PdV₂O₆ (C2/m, No. 12) / r2SCAN / CBM effective mass: 1.82 m0
GaAsO4 (I41/amd) / PBEsol / CBM effective mass: 0.20 m0
Ca₄MgTe₅ (R3̄m, No. 166) / HSE06 / CBM effective mass: 0.37 m0
Lu2TeH4 (R-3m) / AM05 / CBM effective mass: 0.58 m0
CuAgCdSnS₄ (I4̄, No. 82) / mBJ / CBM effective mass: 0.19 m0
MgSnSeO6 (P312) / LDA / CBM effective mass: 0.34 m0
ZnGeTe2 (P3m1) / LDA / CBM effective mass: 0.19 m0
SbInS₃ (P2₁/m, No. 11) / MGGAC / CBM effective mass: 0.37 m0
MgZnSe₂ (I4̄2d, No. 122) / SCAN+rVV10 / CBM effective mass: 0.17 m0
CsRbSr₂Bi₂ (P4mm, No. 99) / PBEsol+D3 / CBM effective mass: 0.15 m0
Ag₄SSe (P4mm, No. 99) / r2SCAN / CBM effective mass: 0.21 m0
ScSeH (P6̄m2, No. 187) / MS2 / CBM effective mass: 0.30 m0
Zr₃As₂O₃ (Cmcm, No. 63) / r²SCAN+D3(BJ)-ATM / CBM effective mass: 0.86 m0
Mg₂Cd₂HgSe₅ (Imm2, No. 44) / r2SCAN / CBM effective mass: 0.14 m0
CuSiSbS (R3m) / HSE06 / CBM effective mass: 0.24 m0
aluminium niobate (Cmmm, No. 65) / r2SCAN / CBM effective mass: 0.93 m0
SrHfF₆ (R3̄m, No. 166) / r²SCAN+rVV10 / CBM effective mass: 0.79 m0
As₂S₂Te (R3m, No. 160) / rev-vdW-DF2 / CBM effective mass: 0.22 m0
In₂SSe₂ (Cm, No. 8) / TM / CBM effective mass: 0.13 m0
Cu2InGaW4O16 (C2) / PBEsol (remark: doubtful) / CBM effective mass: 1.81 m0
ZrSnPtS₄Se₂ (Cm, No. 8) / LDA / CBM effective mass: 0.68 m0
CaTlSeBr (R3m, No. 160) / LDA / CBM effective mass: 1.19 m0
Sr₃STe₂ (I4/mmm, No. 139) / PBEsol / CBM effective mass: 0.34 m0
In₃P₂As (P6₃mc, No. 186) / r2SCAN / CBM effective mass: 0.05 m0
KAgPtF6 (P312) / r²SCAN+D3(BJ)-ATM (remark: doubtful) / CBM effective mass: 4.80 m0
Cs₂Al₂Sb₂S (C2/m, No. 12) / mBJ / CBM effective mass: 0.33 m0
Ba₃Mg₂CdO₆ (C2, No. 5) / PBEsol / CBM effective mass: 0.43 m0
SrLaLiSSe₂ (Cmcm, No. 63) / r²SCAN+D3(BJ)-ATM / CBM effective mass: 0.54 m0
CdHg₃F₈ (Pm, No. 6) / PBEsol / CBM effective mass: 0.25 m0
Cd₇S₄Se₃ (Imm2, No. 44) / SOGGA / CBM effective mass: 0.08 m0
AgH₃N₃C₃O₃Cl (R3m, No. 160) / AM05 (remark: doubtful) / CBM effective mass: 3.93 m0
NaBeP (P4/nmm, No. 129) / PBEsol (remark: doubtful) / CBM effective mass: 0.42 m0